First-principles data

When cubic double perovskite BYNO (-0.5% uniaxial strain along [111]) is calculated with PBEsol, the strain energy is 0.254 meV atom⁻¹ and the uniaxial stress (tension positive) is -0.874 GPa.
When tetragonal NaAgZnSnS4 (I-4, No. 82) (+1% biaxial strain in the (100) plane) is calculated with PET-OMAD-S (machine-learned potential), the strain energy is 0.594 meV atom⁻¹ and the average in-plane stress (tensile positive) is 0.408 GPa.
When tetragonal Ti3Co2Cu (P4/mmm, No. 123) (+2.25% shear strain between [001] and [100]) is calculated with EAM (force field), the strain energy is 1.993 meV atom⁻¹ and the shearing stress is 1.976 GPa.
When triclinic Hf4ZrTiS2Se10 (P1, No. 1) (+2% biaxial strain in the (001) plane) is calculated with MACE-MPA-0+D3(BJ) (machine-learned potential), the strain energy is 4.931 meV atom⁻¹ and the average in-plane stress (tensile positive) is 1.593 GPa.
When monoclinic Cd5BeS3Te3 (Cm, No. 8) (-1.2% biaxial strain in the (001) plane) is calculated with SevenNet-l3i5+D3(BJ) (machine-learned potential), the strain energy is 1.316 meV atom⁻¹ and the average in-plane stress (tensile positive) is -0.639 GPa.
When trigonal ordered In0.25Ga0.75Sb0.5As0.5 (P3m1, No. 156) (+2.4% uniaxial strain along [1-100]) is calculated with SG4, the strain energy is 3.594 meV atom⁻¹ and the uniaxial stress (tension positive) is 1.776 GPa.
We ran SevenNet-l3i5 (machine-learned potential) on tetragonal Lu2SnO (P4/nmm, No. 129) (+3% uniaxial strain along [110]) and found that its strain energy is 8.648 meV atom⁻¹ and its uniaxial stress (tension positive) is 4.482 GPa.
We ran PBEsol on trigonal ordered Zn0.5Hg0.5S0.25Se0.75 (P3m1, No. 156) (+1.6% biaxial strain in the (0001) plane) and found that its strain energy is 3.370 meV atom⁻¹ and its average in-plane stress (tensile positive) is 1.518 GPa.
We ran rev-vdW-DF2 on orthorhombic GaAlS3 (Cmc21, No. 36) (-2.25% biaxial strain in the (010) plane, other dimensions held) and found that its strain energy is 12.71 meV atom⁻¹ and its average in-plane stress (tensile positive) is -4.628 GPa.
When tetragonal Pb3SnSe2Te2 (P4/mmm, No. 123) (+0.75% uniaxial strain along [110]) is calculated with r2SCAN, the strain energy is 0.640 meV atom⁻¹ and the uniaxial stress (tension positive) is 0.883 GPa.
When orthorhombic Fe5Co2Ni (Cmm2, No. 35) (+2% uniaxial strain along [100], other dimensions held) is calculated with PET-OMat-S (machine-learned potential), the strain energy is 2.687 meV atom⁻¹ and the uniaxial stress (tension positive) is 3.736 GPa.
When orthorhombic Zr2WRu3Si3 (Amm2, No. 38) (+3% biaxial strain in the (001) plane, other dimensions held) is calculated with MACE-MPA-0 (machine-learned potential), the strain energy is 35.11 meV atom⁻¹ and the average in-plane stress (tensile positive) is 11.15 GPa.
We ran PET-OMAD-S (machine-learned potential) on Sc4Sb3Se (Cmmm) (+0.5% biaxial strain in the (001) plane) and found that its strain energy is 0.478 meV atom⁻¹ and its average in-plane stress (tensile positive) is 0.656 GPa.
We ran PBEsol on vacancy-ordered double perovskite cesium tellurium bromide (+1.5% uniaxial strain along [001], other dimensions held) and found that its strain energy is 0.309 meV atom⁻¹ and its uniaxial stress (tension positive) is 0.250 GPa.
When cubic Mg6SnSiNF (F-43m, No. 216) (-2.4% uniaxial strain along [111]) is calculated with PET-MAD-S 1.6 (machine-learned potential), the strain energy is 3.440 meV atom⁻¹ and the uniaxial stress (tension positive) is -2.872 GPa.
We ran r2SCAN on orthorhombic ordered RbTa0.5Nb0.5O3 (Imm2, No. 44) (+2.25% shear strain between [010] and [100]) and found that its strain energy is 2.289 meV atom⁻¹ and its shearing stress is 2.398 GPa.
We ran PBEsol on Hg3Zn3SSe5 (P3m1) (+2.4% biaxial strain in the (0001) plane) and found that its strain energy is 7.577 meV atom⁻¹ and its average in-plane stress (tensile positive) is 2.151 GPa.
We ran MEAM (force field) on D024 TiPt3 (+1% biaxial strain in the (0001) plane) and found that its strain energy is 3.523 meV atom⁻¹ and its average in-plane stress (tensile positive) is 3.614 GPa.
When B-tantalum pentoxide (+2% biaxial strain in the (100) plane, other dimensions held) is calculated with CHGNet 0.3.0 (machine-learned potential), the strain energy is 8.421 meV atom⁻¹ and the average in-plane stress (tensile positive) is 5.263 GPa.
We ran rev-vdW-DF2 on trigonal TiSn2Pt2Se10 (P3m1, No. 156) (-1.2% uniaxial strain along [1-100]) and found that its strain energy is 1.060 meV atom⁻¹ and its uniaxial stress (tension positive) is -1.213 GPa.
When monoclinic WMo6 (C2/m, No. 12) (+1.6% biaxial strain in the (001) plane) is calculated with EAM (force field), the strain energy is 11.22 meV atom⁻¹ and the average in-plane stress (tensile positive) is 7.091 GPa.
We ran rMS-RPBEl on tetragonal lead metastannate (PbSnO3) (I4/mcm, No. 140) (+1.5% biaxial strain in the (001) plane, other dimensions held) and found that its strain energy is 5.017 meV atom⁻¹ and its average in-plane stress (tensile positive) is 4.559 GPa.
When trigonal barium zincate (BaZnO2) (P3121, No. 152) (-1.6% biaxial strain in the (10-10) plane) is calculated with rigid-ion Morse (force field), the strain energy is 2.773 meV atom⁻¹ and the average in-plane stress (tensile positive) is -1.616 GPa.
When monoclinic SrHg2InBi (C2/m, No. 12) (+2% biaxial strain in the (010) plane, other dimensions held) is calculated with vdW-DF, the strain energy is 5.236 meV atom⁻¹ and the average in-plane stress (tensile positive) is 1.196 GPa.
We ran PBEsol on tetragonal PbNiBiF (P4/nmm, No. 129) (+1.5% uniaxial strain along [001]) and found that its strain energy is 0.329 meV atom⁻¹ and its uniaxial stress (tension positive) is 0.224 GPa.
When cubic Ba2PbTiO6 (Fm-3m, No. 225) (+2% biaxial strain in the (001) plane) is calculated with PBEsol, the strain energy is 9.309 meV atom⁻¹ and the average in-plane stress (tensile positive) is 5.384 GPa.
We ran SevenNet-l3i5 (machine-learned potential) on BeCu2PbSe4 (Ama2) (+3% shear strain between [010] and [001]) and found that its strain energy is 1.045 meV atom⁻¹ and its shearing stress is 0.482 GPa.
We ran PBEsol on AlSiSb (P3m1) (+1.5% biaxial strain in the (11-20) plane) and found that its strain energy is 4.434 meV atom⁻¹ and its average in-plane stress (tensile positive) is 1.848 GPa.
We ran SevenNet-l3i5 (machine-learned potential) on rock salt yttrium monoselenide (Fm-3m, No. 225) (+0.8% uniaxial strain along [001]) and found that its strain energy is 0.786 meV atom⁻¹ and its uniaxial stress (tension positive) is 1.286 GPa.
When W3MoO12 (I4mm) (-1.2% uniaxial strain along [100]) is calculated with PET-OMAD-S (machine-learned potential), the strain energy is 3.015 meV atom⁻¹ and the uniaxial stress (tension positive) is -5.698 GPa.
We ran PET-OMat-S (machine-learned potential) on tetragonal ordered Ba2.5Sr0.5LaIn4 (I4/mmm, No. 139) (-1% biaxial strain in the (100) plane) and found that its strain energy is 1.468 meV atom⁻¹ and its average in-plane stress (tensile positive) is -0.657 GPa.
When rhombohedral Y3C2 (R-3m, No. 166) (+0.8% biaxial strain in the (11-20) plane) is calculated with SevenNet-0 (machine-learned potential), the strain energy is 1.058 meV atom⁻¹ and the average in-plane stress (tensile positive) is 1.005 GPa.